We ran HSE06 ΔSCF on r2SCAN+rVV10 geometries on a C atom (bonded to 2 H, C and Si) of intact adsorbed Si(nPr)(OMe)3 on dried amorphous SiO2 surface with strained, exposed Si and a free OH density of 1.4 nm⁻² (surface coverage 0.69 nm⁻²) (remark: its lab check passed, but had no case like this; one small patch, and a learned potential made the glass; the surface is metastable, as it has a lower form) and found that its C 1s core-level binding energy (CLBE, from the surface's pre-adsorption vacuum level, aligned to one measured peak) is 290.77 eV. We ran PBEsol ΔSCF on r2SCAN+rVV10 geometries on a C atom (bonded to 3 H and N; one of 6 alike) of intact adsorbed ZrCp(NMe2)3 on pristine Mo(110) (surface coverage 0.89 nm⁻²) (remark: its lab check passed, but had no case like this) and found that its C 1s XPS peak position on a Fermi-referenced binding-energy scale calibrated with one measured line is 285.54 eV.